Computed values

Task: estimate the r2SCAN result for BSCCO-2212 (Bi-2212) (space group Ccc2).
Answer: Neel temperature 242 K, mean field temperature 420 K, Curie Weiss temperature -316 K, magnon bandwidth 581 meV and fastest magnon speed 170 km/s

Task: estimate the r2SCAN result for Hf4CP2N (space group P-3m1).
Answer: reflectance (450 nm) 46 %, reflectance (550 nm) 47 %, reflectance (633 nm) 52 % and reflectance (650 nm) 52 %

Task: estimate the r2SCAN result for CaZn4Ge3 (space group P4/mmm).
Answer: electrons per atom (filled shells, Zn 3d) 10, band centre from the Fermi level (filled shells, Zn 3d) -8.03 eV, electrons per atom (filled shells, Ge 4s) 1.6, band centre from the Fermi level (filled shells, Ge 4s) -9.36 eV, electrons per atom (filled shells, Ge 4p) 4.0 and band centre from the Fermi level (filled shells, Ge 4p) -3.56 eV

Q: What does r2SCAN give for CMgNiRh<sub>2</sub> (space group P4/mmm)?
A: The nearest neighbours (Ni–C) is 1.88 Å, the nearest neighbours (Rh–C) is 2.02 Å and the nearest neighbours (Mg–Rh) is 2.76 Å.

Q: What does r2SCAN give for CHf<sub>4</sub>In<sub>2</sub>P (space group P-3m1)?
A: The nearest neighbours (Hf–C) is 2.31 Å, the nearest neighbours (Hf–P) is 2.49 Å and the nearest neighbours (Hf–In) is 3.12 Å.

Task: estimate the r2SCAN result for CoNi<sub>15</sub> (space group P4/mmm).
Answer: states at the Fermi level 1.09 per eV per atom

Q: What does r2SCAN give for Ca6Ga5Al (space group Cmmm)?
A: The elastic constant (C11) is 91.4 GPa, the elastic constant (C12) is -0.5 GPa, the elastic constant (C13) is 34.4 GPa, the elastic constant (C22) is 93.2 GPa, the elastic constant (C23) is 33.2 GPa and the elastic constant (C33) is 57.9 GPa.

Task: estimate the r2SCAN result for BaCd<sub>2</sub>F<sub>6</sub> (space group P-31m).
Answer: electron mass (in the ab plane) 0.55 m_e and electron mass (along c) 0.64 m_e

Q: What does r²SCAN+rVV10 give for I<sub>3</sub>KLiRb (space group C2/m)?
A: The calculated band gap is 3.80 eV.

Task: estimate the r2SCAN result for Ag<sub>3</sub>Pd<sub>2</sub>Y<sub>3</sub> (space group P-62m).
Answer: colour CIELAB (L*) 76, colour CIELAB (a*) 3, colour CIELAB (b*) 4 and colour CIELAB (C*) 5

Task: estimate the r2SCAN result for NaPtO(SO4) (space group C2/c).
Answer: nearest neighbours (S–O) 1.45 Å, nearest neighbours (Pt–O) 1.89 Å and nearest neighbours (Na–O) 2.36 Å

Task: estimate the r2SCAN result for CuFeMnS<sub>4</sub> (space group P4<sub>1</sub>22).
Answer: largest spin moment within a sphere 3.60 μB, mean spin splitting in the top 1 eV of filled states 0.045 eV, mean spin splitting in the bottom 1 eV of empty states 0.033 eV, largest spin polarisation of a current 28 % and best other order less best altermagnet 1.9 meV per magnetic atom